Q: What does r2SCAN give for CuZr5Si3 (P6_3/mcm, No. 193)?
A: The net spin moment is 0.00 μB/atom.

Q: What does r2SCAN+rVV10 give for NbNTe (P4/nmm, No. 129) (remark: the magnetic order is undecided)?
A: The net spin moment is 0.06 μB/atom.